MgPo (space group F-43m), temperature: 300
functional: r2SCAN
lattice thermal conductivity along c at 300 K by the Boltzmann equation in r2SCAN: 10.44 W/(m K)

triclinic Fe5Te2O12 (space group P-1, #2)
functional: r2SCAN+U
volume: 11.1 Å³/atom

tetragonal CsPb2F5 (space group I4/mcm, #140)
functional: PBE
volume: 21.9 Å³/atom

Re2OsC (space group P-3m1)
functional: r2SCAN
shear modulus: 271.8 GPa
Young's modulus: 671 GPa

orthorhombic MnMo2O4 (space group Ima2, #46)
functional: r2SCAN
volume: 11.1 Å³/atom

trigonal BaPb2F6 (space group P3, #143)
functional: HSE06
theoretical band gap: 5.26 eV

orthorhombic IrCuB (space group Fddd, #70)
functional: r2SCAN
formation energy: -0.20 eV/atom

monoclinic Rb2VO2(AsO4) (space group P2_1, #4)
functional: r2SCAN
volume: 19.8 Å³/atom

tetragonal CsOH·2H2O (space group P4mm, #99)
functional: r2SCAN+rVV10
density: 3.18 g/cm³
energy above competing phases: 5 meV/atom
cohesive energy: 3.59 eV/atom

rhombohedral TlLuOS (space group R-3m, #166)
functional: r2SCAN+rVV10
density: 8.72 g/cm³
cohesive energy: 5.53 eV/atom

K4CdBr6 (space group Im-3m)
functional: HSE06
theoretical least direct gap: 4.85 eV

trigonal TlScMo2O8 (space group P-3m1, #164)
functional: HSE06
theoretical band gap: 4.81 eV